We ran phonons alone in PBEsol, at 300 K on NiBe$_{2}$ (Fddd, #70) and found that its electron λ$_{mfp}$(300 K) is 12.9 nm.
When Magnéli phase W$_{10}$O$_{29}$ is calculated with r²SCAN+U (remark: the magnetic order is undecided), the largest site-resolved magnetic moment is 0.08 Bohr magnetons, the magnetization is 0.01 T and the absolute DOS spin polarization at E$_{F}$ is 7 %.
When Fe$_{8}$O$_{9}$ (P$\bar{1}$, #2) is calculated with PBEsol+U, on the structure from r²SCAN+U, of the electrons alone, at long wavelengths, the Δn is 0.129 and the refr. index is 2.577.
We ran DFT-r2SCAN on a (100)-oriented surface of MnPdSb$_{6}$ (C2/m, #12) and found that its surface energy σ is 0.53 J m-2.
When CuMg$_{2}$GaSe$_{4}$ (I$\bar{4}$2m, #121) is calculated with strained cells' stresses (r²SCAN), the longitudinal modulus C$_{L}$ as entered in AMSET is 87 GPa.
We ran DFT-r2SCAN on Mn$_{4}$Co$_{3}$Ni$_{3}$Si$_{2}$ (P$\bar{6}$m2, #187) and found that its B$_{0}$ is 162 GPa.
We ran DFT-r2SCAN on SrAg2GeS4 (I222) and found that its B$_{0}$ is 48 GPa.
We ran AMSET without the carriers' screening of phonons (r²SCAN's bands fitted to HSE06's, with spin-orbit coupling) on SnSiO$_{3}$ (R$\bar{3}$, #148) and found that its μ$_{h}$ (AMSET, 900 K) is 14 cm²/Vs, its p-type PF_max (AMSET, 900 K) is 2.8 μW/(cm K²), its p-type Seebeck coefficient S (10¹⁹ cm⁻³, 900 K, AMSET) is 295 μV K⁻¹, its maximum p-type thermoelectric figure of merit at 900 K (assumed κ$_{L}$) is 0.21, its hole mobility μ$_{h}$ at 900 K along the second-highest-mobility axis (AMSET) is 15 cm²/Vs and its hole POP scattering rate at 900 K (undoped crystal) is 268.9 per ps.
We ran DFT-r2SCAN on Fe$_{7}$Al$_{3}$ (C2/m, #12) and found that its B$_{0}$ is 151 GPa.
We ran a model fitted to full electron-phonon transport (PBEsol, on bands fitted to HSE06's, with spin-orbit coupling) on BeSiSb2 (I-42d) and found that its optimal orientation-averaged p-type S²σ from a model fitted to full e-ph matrix elements is 49 μW/(cm K²) and its optimized power factor S²σ for electron doping (directional mean, model calibrated on full matrix elements) is 23 μW/(cm K²).
When Zr$_{5}$GaSn$_{3}$ (P6$_{3}$/mcm, #193) is calculated with DFT-r2SCAN, the density is 7.59 g/cm3, the decomposition energy (negative if stable) is -62 meV per atom, the cohesive energy E$_{c}$ is 5.29 eV atom⁻¹ and the DOS at the Fermi level is 0.62 per eV per atom.
We ran r²SCAN+rVV10 on a (001)-oriented ordered In1.5Al0.5Cl3 surface (Cmc2_1, #36) and found that its surface energy σ is 0.12 J m-2.